Calculated properties

DD-RSH-CAM gives Ti_Si in ordered Ge0.25Si0.75 (P-4m2, #115) (an ordered alloy, on the 2g site with 2 Si + 2 Ge neighbours at a mean 2.38 Å) (remark: less sure for a partly filled d or f shell; this method missed its lab check) an acceptor ionization energy (1-/0) of 0.70 eV and a (1-/0) CTL below the CBM of 0.19 eV.

HISS predicts that F on O's site in α-quartz SiO2 (P3221) (net spin 0 μB at charge +1 and 1 μB at charge 0) (remark: one charge is never the lowest (negative U); from an extrapolated curve; such values missed their lab check) has a ΔE_rel at q = 0, initial geometry q = +1 of 4.19 eV.